Simulation summary

DD-PBE0 gives an interstitially incorporated N₂ molecule in amorphous indium-zinc oxide (In:Zn molar ratio of 1:5) (at a site beside a void where it rests at charge 0 as an N2 molecule, with N bonded to Zn at 2.46 Å, and N bonded to Zn at 2.18 Å, Fermi level at the conduction band minimum, against N2 gas) (remark: a learned potential made the glass; not checked against measurements; without dispersion; one site in one model; includes a lasting rearrangement of the glass) a charged-state formation energy (q = 0) of 1.91 eV.

RPBE//rev-vdW-DF2 gives CHCHC adsorbed on Rh(211) precovered with 5.6 O per nm² (1.07 nm² cell) (remark: the same calculation in rev-vdW-DF2 missed its lab check on clean surfaces; the search may have missed a lower arrangement of the layer) a formation energy (reference species: CH₄(g), H₂(g)) of 4.36 eV and a change in E_ads with respect to the pristine surface (positive = less strongly bound) of 0.84 eV.